DFT results

KNO3 (space group R-3m, #166) by r²SCAN+rVV10 => formation energy -1.06 eV per atom; vs expt.: KNO3 (α, orthorhombic, G0_2, Pnma): formation enthalpy = -494.63 kJ/mol (298 K)